ReSTe (space group #186), 2D form, 2-layer / GGA-PBE (remark: doubtful) / workfunction 3.69 eV
NbIrSi (space group #62), (0 0 1) facet, slab thickness = 3.6 Å / revPBE / workfunction 3.95 eV
gallium, thin film exposing the (010) face, thickness ~12 Å, Hg replacing the outermost Ga atoms / PBE+D3(BJ) / workfunction 4.38 eV
SrMn₂P₂ (space group #164), (112̄0) facet, slab thickness = 5.7 Å / r²SCAN / workfunction 3.02 eV
ZrSnS₂Se₂ (space group #6), 2D form, 1L / PBE+D3(BJ) (remark: doubtful) / workfunction 5.87 eV
germanium selenide, Cl-on-Se substitution (Cl_Se) in a sheet, in-plane biaxial strain ε = -1%, substitution fraction 1/16 / GGA-PBE (remark: doubtful) / workfunction 4.01 eV
LiSbSe₂, Cl-on-Se substitution (Cl_Se) (6-fold site) in a sheet, on 1 of 16 sublattice sites / GGA-PBE (remark: doubtful) / workfunction 4.41 eV
rock-salt HfN (space group Fm-3m), (001) surface, 9.0 Å film / GGA-PBEsol / workfunction 2.26 eV; vs expt.: HfN (Fm-3m): work function = 3.7 eV
WGeSi, (010) film, about 8 Å thick ({001} on the underlying tetragonal axes) / r²SCAN+rVV10 / workfunction 4.50 eV
SrZn2Si2 (space group Imm2), (010) surface, 8.9 Å film / LDA / workfunction 3.75 eV
TaNbC₂ (space group #187), (112̄0) facet, slab thickness = 6.1 Å / GGA-PBE / workfunction 3.34 eV
VPtNi (space group #47), (1 1 0) facet, slab thickness = 6.4 Å / GGA-PBEsol / workfunction 5.12 eV
ZrSnTe4 (space group P2/m), sheet, 1 layer / PBE+D3(BJ) / workfunction 5.13 eV
cobalt aluminide, thin film exposing the (100) face, approximately 8 Å thick, indexed in the ordered unit cell, with Ge on the outermost Al sites / r²SCAN (remark: doubtful) / workfunction 4.70 eV
Ru₃Co (space group #12), (0 0 1) facet, slab thickness = 13.7 Å / GGA-PBEsol / workfunction 4.95 eV
VSiC₂ (space group #160), (112̄0) facet, slab thickness = 4.6 Å / GGA-PBEsol / workfunction 4.80 eV